DFT results

[r2SCAN+rVV10] Al(NMe2)3 adsorbed on amorphous SiO2 with 4.1 OH per nm², coverage 0.69 per nm², reacted: AlC6H20N3 (with H2 from the surface, on O) (remark: this method missed its lab check; one small patch, and a learned potential made the glass; counts from the monomer, though the vapour can be largely dimers; the surface is metastable, as it has a lower form; other products may be lower): energy of reactive adsorption from the gas phase, negative for exothermic adsorption = -3.67 eV
[RPBE-D3//r2SCAN+rVV10] H₂O₂ adsorbed on Si(100)-(2×1) with one NH₂ and one H per dimer, all NH₂ on the same side of the row, coverage 0.85 per nm², reacted: split into OH2 (unbound) and O (on Si), 1 O-O and 1 O-H bonds opened and 1 O-H bond formed (remark: not checked against measurements; other products may be lower): energy of reactive adsorption from the gas phase, negative for exothermic adsorption = -5.44 eV